Calculated properties

Q: What does r2SCAN+U+rVV10 give for TiCl2F (space group P42/mmc)?
A: The calculated band gap of a free layer is 1.48 eV.

Task: estimate the HSE06 result for Tl3PS6 (space group P1).
Answer: calculated band gap 2.6 eV

Q: What does r2SCAN give for La4Mg2CuCd (space group P4/mmm)?
A: The density is 5.53 g/cm³, the energy above competing phases is 24 meV/atom, the cohesive energy is 3.19 eV/atom and the states at Fermi level is 0.92 per eV per atom.

Task: estimate the PBE result for TiCuSi (titanium copper silicide) (space group P-62m).
Answer: magnetic moment 0.0 μB per atom

Task: estimate the r2SCAN+rVV10 result for Tl2Pt3S4 (thallium platinum sulfide) (space group Immm).
Answer: density 10.06 g/cm³, energy above competing phases 19 meV/atom and cohesive energy 4.42 eV/atom

Q: What does r2SCAN give for Pb2Th5O12 (lead thorium oxide) (space group C2/m)?
A: The electronic permittivity by r2SCAN is 4.74.

Task: estimate the r2SCAN+rVV10 result for Na3Mn3BiP2 (space group P4/nmm).
Answer: density 4.49 g/cm³, energy above competing phases 36 meV/atom and cohesive energy 3.15 eV/atom

Task: estimate the r2SCAN result for YPtGe3 (space group Cmmm).
Answer: formation energy -0.7 eV per atom

Task: estimate the r2SCAN result for KAg2F2 (potassium silver fluoride) (space group R-3m).
Answer: magnetic moment 0.0 μB per atom

Q: What does r2SCAN+rVV10 give for Tl2Pt3SeS3 (space group Cm)?
A: The density is 10.18 g/cm³, the energy above competing phases is 42 meV/atom and the cohesive energy is 4.35 eV/atom.

Task: estimate the r2SCAN+U+rVV10 result for SmTbMn2O6 (samarium terbium manganese oxide) (space group Pmc2_1) (remark: 4f moments left out).
Answer: largest atomic moment 3.34 μB, magnetisation 0.81 T and lead of parallel spins over the best other order 4 meV per magnetic atom

Task: estimate the r2SCAN+U result for GaCrF6 (gallium chromium fluoride) (space group R-3).
Answer: formation energy -3.0 eV per atom